1. 2H-WSe2, phosphorus atom occupying a selenium lattice site (P_Se), 2H polytype, at the measured lattice, charge -1, C3v symmetry, local vibrational mode: the highest of 2: r2SCAN meta-GGA proportion of the vibrational mode's kinetic energy localised on the phosphorus of the defect 0.88, fraction of the mode's kinetic energy on a W atom 2.43 Å from the defect's P atom (largest fraction among 3 such atoms) 0.04, kinetic energy fraction of the mode localized on the 2nd largest contributor of the 3 W neighbors at 2.43 Å from the defect P 0.04, 3rd highest kinetic energy distribution (KED) fraction among the 3 tungsten atoms 2.43 Å from the defect's phosphorus 0.03, polar angle θ of the displacement relative to c (defect P) 0 °
2. GaN, defect pair of a magnesium atom occupying a gallium lattice site and beryllium at an interstitial site (Mg_Ga–Be_i), charge +1, Cs symmetry, local vibrational mode: the 3rd highest of 8, mostly of atoms other than the defect's Be, in a phonon gap: r2SCAN meta-GGA modal KE fraction (N neighbour, 1.66 Å from defect Be) 0.32, modal KE fraction (N neighbour, 1.67 Å from defect Be) 0.29, modal KE fraction (N neighbour, 1.71 Å from defect Be) 0.26, fractional contribution to the mode kinetic energy from a Mg neighbour 2.26 Å away from the Be of the defect 0.03